Simulation summary

Experiment gives LiGaO2 (Pna21) a band gap of 5.2 eV. We ran G0W0 with the Bethe-Salpeter equation (from r2SCAN) on beta-lithium gallate and found that its theoretical Eg^opt (G0W0+BSE) is 5.70 eV, its lowest direct exciton energy (G0W0+BSE) is 5.70 eV and its theoretical electron–hole binding energy counted in the optical gap E_opt is 0.50 eV. We ran G0W0 with the Bethe-Salpeter equation (from r2SCAN) on B1 H2 Na1 O12 S3 [P1, #1] (remark: estimated for the indirect exciton, with the direct one at 8.69 eV) and found that its theoretical Eg^opt (G0W0+BSE) is 8.54 eV.